First-principles data

Calculations on LuScNb2O8 (No. 8) with TPSSh yield a calculated band gap of 4.35 eV.
With TASK, we obtain for c-indium sesquioxide ((111) plane strained biaxially by +3%) a calculated band gap of 2.40 eV. As measured, unstrained In2O3 (cubic, Ia-3) has a band gap of 2.8 eV.
With PBEsol, we obtain for tetragonal barium plumbate ((100) plane strained biaxially by -2%) (remark: doubtful: the gap is so narrow that the bands may be crossed or inverted) a calculated band gap of 0.11 eV.
With r2SCAN, we obtain for TaRuNiCu (No. 47) (at the lattice parameters of TaRuPtCu) a calculated band gap of 0.00 eV.
Calculations on Mg6TiO8 (No. 225) with HSE06 yield a calculated band gap of 5.46 eV.
With HSE12s, we obtain for Pd5Sn (C2/m) (+3% biaxial strain in the (010) plane) a calculated band gap of 0.00 eV.
Calculations on HfNbZn2 (No. 225) with HSE06 yield a calculated band gap of 0.00 eV.
Calculations on Al5PAs3Sb (R3m) with r2SCAN yield a calculated band gap of 0.73 eV.
Calculations on RuRh3Al4 (No. 47) with TPSS yield a calculated band gap of 0.00 eV.
With PBEsol+DMFT, we obtain for TiVCo2Bi2 (No. 115) (at the lattice parameters of TiVCo2Sb2) a calculated band gap of 0.00 eV.
With PBEsol, we obtain for lanthanum carbide (No. 139) (at the lattice parameters of EuC2) a calculated band gap of 0.00 eV. Experiment gives unstrained LaC2 (tI6 (CaC2 type), I4/mmm) a band gap of 0 eV (a metal, no gap).
Calculations on Nb2Zn (No. 129) with HSEsol yield a calculated band gap of 0.00 eV.
Calculations on RhPt2Zn (No. 65) ((001) plane strained biaxially by -1.5%) with WC yield a calculated band gap of 0.00 eV.
With HSE06, we obtain for YTlSe2 (No. 194) (under biaxial strain of +2% in the (0001) plane, other dimensions fixed) a calculated band gap of 1.85 eV.
Calculations on zinc silicon nitride (No. 122) (at 10 GPa) with PBEsol yield a calculated band gap of 3.25 eV.
Calculations on RbCsSe (No. 129) with SCAN yield a calculated band gap of 2.16 eV.
With DD-r2SCANH, we obtain for AlPOTe3 (No. 1) a calculated band gap of 1.64 eV.
With r2SCAN+SOC, we obtain for CdSnZn2Te4 (No. 12) ((010) plane strained biaxially by +3%) a calculated band gap of 0.00 eV.
With r2SCAN, we obtain for Al2SiS (I-42d) (+2% uniaxial strain along [100], other dimensions held) a calculated band gap of 1.46 eV.
With HISS, we obtain for Ti3Ge (No. 221) a calculated band gap of 0.00 eV.
Calculations on Pt4AgTiCu4 (No. 47) (at 20 GPa) with HSE06 yield a calculated band gap of 0.00 eV.
Calculations on Ti2CuGe (No. 123) ((001) plane strained biaxially by -0.5%) with HSE06 yield a calculated band gap of 0.00 eV.
With r2SCAN+rVV10, we obtain for WMo2Cr (No. 44) a calculated band gap of 0.00 eV.
Calculations on SiH3Cl (Pmn21) with HSE12s yield a calculated band gap of 6.70 eV.